Relaxed structures from a DFT study of P on N's site next to interstitial Be in GaN (P63mc)

They can include metastable forms, forms that only their symmetry keeps from distorting, and reference structures, such as a clean host or a free molecule. Many lattices were held, and may come from another functional. Learned potentials proposed many of the starting structures, and made any amorphous part.

A supercell with the defect (1 Be, 78 Ga, 77 N and 1 P atoms, charge +2), relaxed in r2SCAN:
157
Lattice="11.1438 -2.7574 5.1846 -1.592 -8.2721 10.3692 6.3679 -5.5148 -10.3692" pbc="T T T"
N 7.955 -6.433 -8.389
Ga 6.356 -7.355 -7.772
N 6.356 -7.354 -5.833
N 9.567 -7.364 -5.832
N 12.731 -7.346 -5.795
N 4.766 -4.602 -5.838
Ga 6.374 -9.181 -5.18
Ga 9.544 -9.193 -5.173
Ga 7.96 -6.459 -5.243
Ga 4.776 -6.432 -5.184
Ga 11.135 -6.427 -5.174
N 7.953 -6.485 -3.304
N 6.319 -3.656 -3.303
N 6.359 -9.207 -3.23
N 9.555 -9.204 -3.228
N 12.731 -9.191 -3.207
N 15.911 -9.195 -3.223
N 4.769 -6.428 -3.228
N 11.14 -6.431 -3.217
N 3.143 -3.664 -3.239
Ga 7.954 -4.6 -2.871
Ga 4.766 -10.119 -2.594
Ga 7.96 -10.11 -2.594
Ga 11.144 -10.123 -2.588
Ga 14.324 -10.113 -2.575
Ga 6.358 -7.364 -2.616
Ga 9.544 -7.366 -2.622
Ga 12.742 -7.351 -2.599
Ga 15.915 -7.354 -2.597
Ga 4.761 -4.588 -2.602
N 9.591 -7.441 -0.654
N 11.246 -4.587 -0.654
N 6.363 -12.871 -0.634
N 4.751 -10.146 -0.645
N 7.956 -10.118 -0.638
N 11.168 -10.145 -0.639
N 14.33 -10.114 -0.628
N 6.311 -7.434 -0.648
N 12.752 -7.362 -0.637
N 3.177 -7.35 -0.643
N 4.686 -4.586 -0.644
P 7.958 -4.598 -0.644
N 3.172 -1.83 -0.634
Ga 11.169 -6.45 -0.101
Ga 4.765 -11.967 0.005
Ga 11.157 -11.974 -0.001
Ga 14.329 -11.951 0.004
Ga 7.954 -11.949 0.001
Ga 6.337 -9.256 -0.009
Ga 9.581 -9.264 -0.01
Ga 12.741 -9.206 -0.005
Ga 7.937 -6.706 -0.003
Ga 4.764 -6.426 -0.006
Ga 14.341 -6.428 -0.009
Ga 3.113 -3.669 -0.004
Ga 1.611 -0.9 0.049
Ga 6.149 -3.558 0.082
Be 9.518 -5.504 1.66
N 9.534 -14.693 1.949
N 11.156 -11.979 1.95
N 9.564 -9.256 1.947
N 3.196 -9.182 1.94
N 6.389 -9.172 1.942
N 12.712 -9.176 1.949
N 1.606 -6.426 1.947
N 10.974 -6.341 1.92
N 3.147 -3.675 1.946
N 7.953 -11.956 1.952
N 4.774 -11.945 1.953
N 14.323 -11.95 1.957
N 4.808 -6.419 1.951
N 8.106 -6.395 1.992
N 9.584 -3.834 1.997
N 6.26 -3.62 2.02
Ga 6.362 -12.866 2.598
Ga 9.549 -12.865 2.588
Ga 12.747 -12.889 2.592
Ga 11.165 -10.159 2.602
Ga 4.78 -10.099 2.578
Ga 7.948 -10.135 2.589
Ga 14.323 -10.105 2.591
Ga 3.194 -7.352 2.586
Ga 6.365 -7.356 2.61
Ga 12.717 -7.351 2.577
Ga 1.574 -4.598 2.608
Ga 4.701 -4.598 2.63
Ga 3.182 -1.841 2.594
Ga 6.332 -1.784 2.636
Ga 9.566 -7.545 2.734
Ga 7.776 -4.499 2.704
Ga 11.312 -4.52 2.734
N 14.319 -15.653 4.544
N 6.37 -12.864 4.549
N 9.567 -12.873 4.532
N 12.743 -12.88 4.54
N 1.64 -10.112 4.537
N 4.796 -10.092 4.521
N 7.971 -10.096 4.531
N 11.146 -10.121 4.547
N 3.199 -7.347 4.537
N 6.382 -7.349 4.542
N 12.679 -7.348 4.516
N 9.549 -7.377 4.616
N 1.592 -4.592 4.551
N 4.766 -4.601 4.569
N 7.934 -4.592 4.592
N 11.157 -4.595 4.617
Ga 4.753 -11.931 5.128
Ga 7.985 -11.937 5.132
Ga 12.734 -14.707 5.194
Ga 11.157 -11.961 5.183
Ga 14.324 -11.949 5.175
Ga 3.213 -9.182 5.18
Ga 6.38 -9.196 5.187
Ga 9.561 -9.23 5.231
Ga 12.731 -9.193 5.181
Ga 1.615 -6.426 5.186
Ga 4.78 -6.438 5.196
Ga 7.949 -6.441 5.222
Ga 11.133 -6.442 5.232
Ga 6.332 -3.662 5.227
Ga 9.541 -3.68 5.215
N 12.739 -14.704 7.138
N 7.998 -11.928 7.068
N 11.165 -11.946 7.132
N 3.2 -9.184 7.131
N 6.377 -9.2 7.14
N 1.604 -6.428 7.136
N 4.787 -6.444 7.141
N 9.566 -9.197 7.163
N 7.958 -6.437 7.156
N 11.134 -6.437 7.157
Ga 9.567 -12.853 7.746
Ga 12.756 -12.865 7.769
Ga 1.633 -10.103 7.785
Ga 4.78 -10.114 7.771
Ga 7.969 -10.113 7.769
Ga 11.165 -10.112 7.781
Ga 6.37 -7.364 7.79
Ga 9.548 -7.355 7.793
Ga 0.026 -7.327 7.788
Ga 3.192 -7.348 7.777
N 4.735 -10.052 9.73
N 11.17 -10.104 9.735
N 8.012 -10.035 9.734
N 6.379 -7.37 9.739
N 3.175 -7.329 9.726
N 9.564 -7.329 9.738
Ga 11.227 -11.937 10.362
Ga 8.185 -11.808 10.372
Ga 6.365 -9.201 10.373
Ga 3.155 -9.146 10.37
Ga 9.604 -9.144 10.371
N 11.196 -11.923 12.321
N 6.374 -9.236 12.329
N 9.548 -9.223 12.325
Ga 7.963 -10.117 12.982

A supercell with the defect (1 Be, 156 Ga, 155 N and 1 P atoms, charge +2), relaxed in r2SCAN:
313
Lattice="-12.7358 0 10.3692 0 16.5443 0 -14.3277 8.2721 -5.1846" pbc="T T T"
Ga -14.325 15.632 -5.179
N -12.741 7.358 -3.233
N -9.573 7.374 -3.231
N -14.333 10.11 -3.237
N -11.15 10.118 -3.233
N -15.913 12.87 -3.204
N -12.734 12.87 -3.23
N -9.545 12.868 -3.231
N -14.325 15.625 -3.23
N -11.137 15.625 -3.233
N -15.914 18.377 -3.238
N -12.727 18.381 -3.231
N -9.523 18.392 -3.231
N -14.335 21.144 -3.237
N -11.175 21.146 -3.231
N -15.918 23.904 -3.24
Ga -11.157 6.44 -2.587
Ga -7.997 6.495 -2.551
Ga -15.913 9.188 -2.578
Ga -12.738 9.193 -2.591
Ga -9.563 9.206 -2.587
Ga -17.508 11.949 -2.573
Ga -14.319 11.945 -2.582
Ga -7.962 11.934 -2.591
Ga -11.143 11.951 -2.588
Ga -15.915 14.711 -2.581
Ga -12.735 14.705 -2.589
Ga -9.553 14.702 -2.589
Ga -14.323 17.461 -2.59
Ga -11.139 17.456 -2.593
Ga -7.965 17.456 -2.574
Ga -15.915 20.213 -2.603
Ga -12.756 20.217 -2.588
Ga -9.626 20.216 -2.553
Ga -17.503 22.979 -2.594
Ga -14.328 22.979 -2.593
N -17.498 17.453 -0.656
N -15.904 20.214 -0.655
N -17.507 22.997 -0.651
N -6.39 3.686 -0.59
N -3.165 3.679 -0.565
N -14.327 6.436 -0.642
N -11.145 6.436 -0.636
N -7.966 6.446 -0.614
N -4.778 6.418 -0.641
N -19.104 9.193 -0.629
N -15.917 9.195 -0.633
N -12.735 9.194 -0.641
N -9.555 9.196 -0.639
N -6.365 9.187 -0.642
N -3.188 9.185 -0.639
N -17.513 11.95 -0.63
N -14.325 11.947 -0.635
N -7.962 11.946 -0.641
N -4.778 11.948 -0.639
N -11.144 11.952 -0.64
N -19.104 14.705 -0.636
N -15.916 14.704 -0.635
N -12.733 14.707 -0.639
N -9.549 14.709 -0.642
N -6.369 14.702 -0.636
N -3.185 14.7 -0.636
N -4.771 17.441 -0.567
N -14.325 17.462 -0.637
N -11.139 17.463 -0.642
N -7.95 17.47 -0.642
N -19.104 20.223 -0.641
N -12.735 20.219 -0.638
N -9.564 20.218 -0.614
Ga -19.106 18.354 -0.062
Ga -17.487 21.158 -0.06
Ga -0.004 1.842 -0.001
Ga -11.157 4.604 0.012
Ga -7.997 4.618 0.045
Ga -4.781 4.603 0.038
Ga -15.914 7.359 0
Ga -12.738 7.359 0
Ga -9.566 7.367 0.013
Ga -6.37 7.36 0.013
Ga -3.181 7.354 0.006
Ga -20.696 10.111 0.005
Ga -17.51 10.112 0.006
Ga -14.325 10.112 0.003
Ga -11.145 10.117 0.002
Ga -7.963 10.109 -0.003
Ga -4.776 10.112 0.002
Ga -1.594 10.107 -0.002
Ga -19.104 12.869 0.005
Ga -15.918 12.865 0.001
Ga -12.736 12.87 0.002
Ga -9.555 12.868 -0.002
Ga -6.373 12.857 0.003
Ga -3.185 12.858 0.006
Ga -0.021 12.871 -0.003
Ga -17.509 15.618 -0.004
Ga -14.325 15.623 -0.002
Ga -11.144 15.625 0.001
Ga -7.963 15.619 0.004
Ga -4.777 15.582 0.046
Ga -1.595 15.625 -0.002
Ga -15.918 18.382 -0.008
Ga -12.735 18.382 -0.003
Ga -9.56 18.38 0.014
Ga -6.378 18.377 0.037
Ga -14.323 21.144 -0.008
Ga -19.105 23.9 0
Ga -3.176 1.83 0.051
Ga -1.559 4.616 0.05
N -7.962 10.106 1.945
N -9.554 12.869 1.947
N -20.699 15.612 1.95
N -17.509 15.607 1.948
N -7.961 15.628 1.949
N -19.105 18.333 1.88
N -14.311 21.145 1.946
N -20.733 21.159 1.884
N -17.471 21.163 1.881
N -6.368 1.838 1.969
N -3.183 1.836 1.979
N -11.138 4.597 1.958
N -7.963 4.597 1.976
N -4.777 4.592 1.97
N -19.104 7.346 1.96
N -6.364 7.347 1.955
N -3.184 7.345 1.951
N -15.909 7.358 1.953
N -12.728 7.355 1.952
N -9.551 7.355 1.959
N -20.697 10.106 1.956
N -17.512 10.105 1.957
N -14.324 10.11 1.953
N -11.142 10.111 1.953
N -4.774 10.107 1.954
N -22.284 12.861 1.952
N -19.103 12.861 1.956
N -15.917 12.859 1.952
N -12.734 12.868 1.953
N -6.37 12.867 1.953
N -3.183 12.867 1.956
N -14.326 15.621 1.953
N -11.142 15.624 1.952
N -4.775 15.62 1.973
N -22.287 18.386 1.955
N -15.919 18.381 1.959
N -12.729 18.381 1.952
N -9.548 18.379 1.958
N -22.294 23.901 1.952
Ga -19.102 20.217 2.315
Ga -4.777 0.914 2.611
Ga -9.554 3.671 2.601
Ga -6.371 3.676 2.61
Ga -17.501 6.44 2.57
Ga -14.316 6.439 2.587
Ga -11.14 6.435 2.595
Ga -7.961 6.439 2.602
Ga -4.775 6.435 2.603
Ga -22.293 9.194 2.588
Ga -19.104 9.189 2.594
Ga -15.914 9.196 2.589
Ga -12.733 9.193 2.591
Ga -9.553 9.192 2.594
Ga -6.374 9.188 2.583
Ga -3.176 9.185 2.58
Ga -23.869 11.944 2.593
Ga -20.694 11.943 2.591
Ga -17.509 11.943 2.59
Ga -14.322 11.945 2.59
Ga -11.143 11.947 2.591
Ga -7.968 11.942 2.579
Ga -4.777 11.947 2.586
Ga -22.292 14.695 2.586
Ga -19.106 14.695 2.586
Ga -15.914 14.692 2.583
Ga -12.732 14.701 2.591
Ga -9.552 14.702 2.591
Ga -6.374 14.705 2.592
Ga -20.702 17.449 2.566
Ga -17.514 17.443 2.556
Ga -14.315 17.454 2.574
Ga -11.139 17.457 2.593
Ga -7.962 17.458 2.604
Ga -22.295 20.228 2.581
Ga -15.905 20.231 2.555
Ga -12.724 20.219 2.585
Ga -20.703 22.976 2.585
N -12.693 3.673 4.54
N -9.54 3.673 4.547
N -14.309 6.444 4.547
N -11.136 6.436 4.546
N -7.961 6.432 4.549
N -20.741 6.497 4.546
N -17.462 6.517 4.544
N -25.484 9.197 4.541
N -22.304 9.222 4.539
N -15.905 9.223 4.544
N -12.729 9.197 4.544
N -9.553 9.193 4.546
N -6.384 9.181 4.528
N -23.891 11.949 4.543
N -20.7 11.943 4.544
N -17.511 11.944 4.545
N -14.317 11.949 4.542
N -7.976 11.944 4.526
N -11.145 11.951 4.544
N -25.478 14.707 4.546
N -22.313 14.675 4.541
N -19.105 14.687 4.547
N -15.896 14.674 4.54
N -12.728 14.707 4.545
N -9.55 14.708 4.542
N -6.371 14.723 4.534
N -20.751 17.378 4.54
N -17.472 17.377 4.528
N -23.886 17.463 4.548
N -14.306 17.452 4.542
N -11.138 17.461 4.546
N -25.509 20.217 4.539
N -22.368 20.229 4.544
P -19.101 20.22 4.541
N -15.821 20.228 4.528
N -23.896 22.988 4.546
N -6.365 3.676 4.553
N -19.103 9.19 4.55
N -7.96 17.466 4.55
Ga -6.396 12.884 5.129
Ga -15.888 18.364 5.081
Ga -9.549 1.84 5.186
Ga -14.247 4.611 5.173
Ga -11.114 4.603 5.182
Ga -7.955 4.595 5.186
Ga -17.285 4.743 5.185
Ga -6.371 7.348 5.18
Ga -22.326 7.405 5.183
Ga -19.113 7.356 5.181
Ga -15.871 7.412 5.183
Ga -12.715 7.368 5.182
Ga -9.548 7.359 5.184
Ga -23.894 10.123 5.185
Ga -20.698 10.11 5.181
Ga -17.511 10.112 5.183
Ga -14.312 10.123 5.184
Ga -11.14 10.117 5.183
Ga -7.964 10.113 5.178
Ga -22.298 12.848 5.186
Ga -19.107 12.846 5.179
Ga -15.911 12.843 5.181
Ga -25.467 12.875 5.191
Ga -12.733 12.869 5.181
Ga -9.557 12.871 5.18
Ga -23.886 15.624 5.183
Ga -20.727 15.553 5.18
Ga -17.486 15.551 5.172
Ga -14.319 15.608 5.175
Ga -11.137 15.625 5.182
Ga -7.964 15.629 5.185
Ga -19.126 18.113 5.179
Ga -25.481 18.383 5.184
Ga -22.303 18.389 5.179
Ga -12.716 18.385 5.176
Ga -23.947 21.15 5.183
Ga -25.484 23.907 5.186
Ga -20.91 21.262 5.264
Be -17.543 19.315 6.843
N -12.767 1.848 7.133
N -9.566 1.837 7.137
N -14.272 4.621 7.136
N -11.125 4.6 7.135
N -19.099 7.317 7.141
N -15.921 7.326 7.141
N -12.723 7.362 7.135
N -9.55 7.355 7.138
N -20.693 10.096 7.137
N -17.51 10.098 7.137
N -14.329 10.097 7.138
N -11.143 10.115 7.137
N -19.106 12.846 7.134
N -15.916 12.844 7.135
N -12.747 12.876 7.135
N -9.562 12.872 7.134
N -20.676 15.636 7.138
N -17.508 15.559 7.135
N -14.352 15.644 7.133
N -11.152 15.629 7.135
N -16.087 18.476 7.105
N -17.476 4.442 7.18
N -18.957 18.425 7.176
N -20.802 21.198 7.203
Ga -11.152 0.916 7.776
Ga -12.688 3.682 7.789
Ga -17.509 6.436 7.798
Ga -11.135 6.437 7.779
Ga -14.298 6.463 7.788
Ga -19.099 9.185 7.777
Ga -15.921 9.186 7.782
Ga -12.729 9.197 7.779
Ga -9.554 9.191 7.776
Ga -17.511 11.935 7.78
Ga -14.322 11.934 7.778
Ga -11.151 11.952 7.772
Ga -19.118 14.661 7.786
Ga -15.9 14.658 7.787
Ga -12.737 14.71 7.776
Ga -9.555 14.707 7.775
Ga -14.336 17.465 7.768
Ga -15.748 3.755 7.921
Ga -17.501 17.271 7.92
Ga -19.284 20.324 7.891
N -12.736 3.68 9.735
N -14.327 6.433 9.735
N -12.74 9.19 9.729
N -14.338 11.944 9.728
N -12.746 14.712 9.725
N -14.35 17.475 9.707

A supercell with the defect (1 Be, 155 Ga and 156 N atoms, charge -1), relaxed in r2SCAN:
312
Lattice="-12.7358 0 10.3692 0 16.5443 0 -14.3277 8.2721 -5.1846" pbc="T T T"
N -12.736 7.353 -3.231
N -9.551 7.353 -3.232
N -14.328 10.11 -3.232
N -11.144 10.111 -3.231
N -15.92 12.867 -3.231
N -12.734 12.868 -3.23
N -9.552 12.866 -3.237
N -14.327 15.624 -3.231
N -11.145 15.625 -3.238
N -15.92 18.382 -3.231
N -12.735 18.381 -3.23
N -9.552 18.381 -3.23
N -14.327 21.14 -3.232
N -11.144 21.14 -3.232
N -15.923 23.896 -3.23
Ga -11.143 6.433 -2.592
Ga -7.959 6.433 -2.592
Ga -15.921 9.19 -2.592
Ga -12.736 9.191 -2.591
Ga -9.552 9.191 -2.591
Ga -14.325 11.949 -2.59
Ga -11.139 11.95 -2.582
Ga -7.964 11.952 -2.583
Ga -15.918 14.705 -2.591
Ga -12.73 14.707 -2.583
Ga -9.553 14.704 -2.589
Ga -14.327 17.462 -2.59
Ga -11.142 17.456 -2.583
Ga -7.96 17.456 -2.583
Ga -15.92 20.22 -2.592
Ga -12.736 20.218 -2.591
Ga -9.552 20.218 -2.592
Ga -14.328 22.977 -2.592
N -9.553 14.706 -0.659
N -6.368 3.675 -0.639
N -3.184 3.677 -0.639
N -14.328 6.434 -0.638
N -11.144 6.435 -0.639
N -7.96 6.434 -0.639
N -4.776 6.434 -0.639
N -19.102 9.192 -0.638
N -15.919 9.191 -0.639
N -12.734 9.193 -0.638
N -9.552 9.191 -0.639
N -6.369 9.193 -0.639
N -3.184 9.191 -0.639
N -17.511 11.949 -0.639
N -14.328 11.949 -0.639
N -4.776 11.949 -0.64
N -11.136 11.955 -0.632
N -7.968 11.955 -0.633
N -19.103 14.707 -0.639
N -15.918 14.707 -0.638
N -12.726 14.71 -0.632
N -6.378 14.71 -0.632
N -3.187 14.707 -0.638
N -17.512 17.463 -0.639
N -14.328 17.463 -0.638
N -11.143 17.453 -0.633
N -7.962 17.454 -0.633
N -4.776 17.464 -0.638
N -19.1 20.22 -0.637
N -15.919 20.221 -0.639
N -12.735 20.219 -0.638
N -9.552 20.222 -0.641
N -17.511 22.979 -0.638
Ga -3.186 1.838 0.001
Ga 0 1.838 -0.001
Ga -11.143 4.596 0.001
Ga -7.961 4.594 0
Ga -4.777 4.595 0.001
Ga -1.593 4.596 0
Ga -15.922 7.353 -0.001
Ga -12.736 7.355 0.001
Ga -9.552 7.355 0.001
Ga -6.37 7.356 0.001
Ga -3.184 7.354 0.001
Ga 0.001 7.353 0.001
Ga -17.513 10.111 -0.001
Ga -14.327 10.112 0.001
Ga -11.141 10.121 0.006
Ga -7.963 10.12 0.005
Ga -4.777 10.114 0.001
Ga -1.593 10.111 0
Ga -19.105 12.868 0
Ga -15.919 12.868 0.001
Ga -12.732 12.871 0.006
Ga -6.373 12.871 0.004
Ga -3.186 12.869 0.001
Ga -17.51 15.626 0.001
Ga -14.319 15.623 0.005
Ga -4.786 15.624 0.006
Ga -1.594 15.625 -0.001
Ga -19.105 18.385 -0.001
Ga -15.919 18.382 0.001
Ga -12.73 18.375 0.005
Ga -9.553 18.379 0.004
Ga -6.376 18.376 0.005
Ga -17.512 21.142 0
Ga -14.327 21.139 0
Ga -19.113 23.895 -0.005
Ga -9.552 12.9 0.056
Ga -11.118 15.61 0.056
Ga -7.988 15.61 0.056
N -22.29 23.895 1.936
N -6.381 1.826 1.957
N -3.186 1.837 1.954
N -11.144 4.597 1.953
N -7.96 4.596 1.953
N -4.778 4.594 1.954
N -19.102 7.353 1.953
N -15.919 7.352 1.954
N -12.735 7.357 1.954
N -9.551 7.355 1.954
N -6.368 7.357 1.954
N -3.184 7.352 1.953
N -20.694 10.111 1.953
N -17.511 10.11 1.954
N -14.328 10.11 1.954
N -11.139 10.128 1.957
N -7.963 10.128 1.957
N -4.775 10.11 1.953
N -22.287 12.868 1.953
N -19.103 12.868 1.953
N -15.919 12.867 1.954
N -12.737 12.866 1.953
N -6.365 12.866 1.953
N -3.183 12.866 1.954
N -9.551 12.983 1.995
N -20.695 15.625 1.953
N -17.508 15.624 1.954
N -14.31 15.62 1.957
N -11.044 15.568 1.995
N -8.061 15.568 1.995
N -4.793 15.62 1.958
N -22.288 18.381 1.953
N -19.103 18.382 1.954
N -15.918 18.381 1.954
N -12.723 18.37 1.957
N -9.553 18.386 1.952
N -20.693 21.138 1.953
N -17.511 21.139 1.954
N -14.326 21.138 1.954
Ga -4.786 0.913 2.592
Ga -9.552 3.668 2.592
Ga -6.373 3.664 2.592
Ga -3.185 3.674 2.593
Ga -17.512 6.433 2.592
Ga -14.325 6.433 2.592
Ga -11.142 6.434 2.592
Ga -7.959 6.433 2.592
Ga -4.777 6.433 2.593
Ga -22.288 9.184 2.582
Ga -19.104 9.19 2.59
Ga -15.918 9.191 2.592
Ga -12.728 9.201 2.591
Ga -9.551 9.2 2.59
Ga -6.374 9.201 2.592
Ga -3.185 9.191 2.593
Ga -20.695 11.947 2.592
Ga -17.509 11.948 2.592
Ga -14.318 11.952 2.593
Ga -11.108 11.998 2.587
Ga -7.994 11.997 2.586
Ga -4.784 11.953 2.593
Ga -22.287 14.705 2.592
Ga -19.102 14.705 2.593
Ga -15.906 14.706 2.592
Ga -12.675 14.711 2.586
Be -9.551 14.707 2.597
Ga -6.429 14.711 2.585
Ga -3.196 14.705 2.592
Ga -11.118 17.407 2.586
Ga -7.986 17.409 2.585
Ga -20.696 17.463 2.592
Ga -17.51 17.462 2.592
Ga -14.318 17.458 2.59
Ga -22.292 20.224 2.583
Ga -19.105 20.22 2.592
Ga -15.918 20.219 2.592
Ga -12.73 20.209 2.591
Ga -20.7 22.979 2.583
N -9.551 14.706 4.43
N -12.736 3.677 4.546
N -9.552 3.679 4.546
N -6.367 3.677 4.546
N -20.696 6.434 4.542
N -17.512 6.434 4.546
N -14.329 6.434 4.546
N -11.144 6.435 4.546
N -7.96 6.434 4.546
N -25.472 9.191 4.543
N -22.287 9.191 4.542
N -19.103 9.192 4.546
N -15.92 9.191 4.546
N -12.736 9.192 4.546
N -9.552 9.19 4.546
N -6.368 9.192 4.546
N -23.88 11.949 4.545
N -20.696 11.949 4.545
N -17.513 11.949 4.546
N -14.33 11.947 4.547
N -11.144 11.949 4.547
N -7.958 11.949 4.546
N -25.472 14.706 4.544
N -22.288 14.706 4.543
N -19.104 14.706 4.545
N -15.92 14.707 4.546
N -12.736 14.705 4.546
N -6.367 14.705 4.546
N -23.88 17.464 4.545
N -20.696 17.464 4.545
N -17.513 17.464 4.546
N -14.329 17.464 4.546
N -11.143 17.465 4.546
N -7.96 17.465 4.545
N -25.471 20.221 4.543
N -22.288 20.221 4.543
N -19.103 20.221 4.547
N -15.92 20.221 4.546
N -23.88 22.979 4.544
Ga -9.551 12.911 5.139
Ga -11.107 15.604 5.139
Ga -7.996 15.605 5.139
Ga -9.552 1.834 5.179
Ga -6.374 1.833 5.179
Ga -17.511 4.597 5.185
Ga -14.327 4.594 5.183
Ga -11.143 4.595 5.184
Ga -7.961 4.595 5.183
Ga -22.289 7.354 5.182
Ga -19.106 7.353 5.183
Ga -15.92 7.354 5.184
Ga -12.736 7.355 5.183
Ga -9.552 7.356 5.183
Ga -6.369 7.355 5.183
Ga -23.879 10.111 5.184
Ga -20.697 10.111 5.183
Ga -17.511 10.112 5.185
Ga -14.327 10.112 5.183
Ga -11.141 10.121 5.181
Ga -7.963 10.12 5.18
Ga -25.471 12.869 5.187
Ga -22.289 12.868 5.185
Ga -19.105 12.869 5.186
Ga -15.919 12.869 5.184
Ga -12.732 12.871 5.179
Ga -6.372 12.87 5.178
Ga -23.879 15.627 5.185
Ga -20.696 15.625 5.185
Ga -17.51 15.625 5.186
Ga -14.319 15.623 5.18
Ga -25.471 18.384 5.185
Ga -22.289 18.383 5.185
Ga -19.105 18.382 5.186
Ga -15.918 18.381 5.183
Ga -12.73 18.376 5.18
Ga -23.879 21.142 5.183
Ga -20.697 21.141 5.182
Ga -25.472 23.898 5.183
N -12.736 1.839 7.138
N -9.552 1.84 7.137
N -17.512 4.596 7.138
N -14.328 4.596 7.138
N -11.144 4.596 7.138
N -19.103 7.353 7.137
N -15.92 7.353 7.138
N -12.736 7.353 7.138
N -9.552 7.352 7.138
N -20.696 10.111 7.138
N -17.512 10.11 7.138
N -14.328 10.109 7.139
N -11.144 10.109 7.138
N -19.105 12.868 7.139
N -15.92 12.867 7.138
N -12.737 12.867 7.138
N -9.551 12.872 7.122
N -20.696 15.625 7.132
N -17.514 15.624 7.139
N -14.329 15.625 7.138
N -11.14 15.623 7.122
N -19.105 18.382 7.139
N -15.92 18.383 7.138
N -20.695 21.14 7.137
Ga -11.142 0.911 7.768
Ga -15.92 3.674 7.777
Ga -12.735 3.674 7.777
Ga -9.551 3.673 7.776
Ga -17.511 6.433 7.777
Ga -14.326 6.433 7.777
Ga -11.143 6.433 7.777
Ga -19.105 9.192 7.778
Ga -15.92 9.19 7.777
Ga -12.734 9.191 7.777
Ga -9.551 9.191 7.776
Ga -17.513 11.949 7.778
Ga -14.325 11.949 7.776
Ga -11.138 11.952 7.768
Ga -19.11 14.707 7.787
Ga -15.92 14.705 7.778
Ga -12.729 14.708 7.768
Ga -9.551 14.705 7.767
Ga -17.512 17.461 7.779
Ga -14.326 17.462 7.776
Ga -19.104 20.218 7.778
N -12.736 3.677 9.731
N -14.328 6.434 9.73
N -12.736 9.191 9.731
N -14.328 11.948 9.731
N -12.736 14.707 9.728
N -14.328 17.464 9.731
Ga -12.736 12.869 10.367
